Simulation summary

Calculations on PdBaGe (P2_13) with r²SCAN yield an elastic constant (C11) of 84.4 GPa, an elastic constant (C12) of 51.2 GPa and an elastic constant (C44) of 25.5 GPa.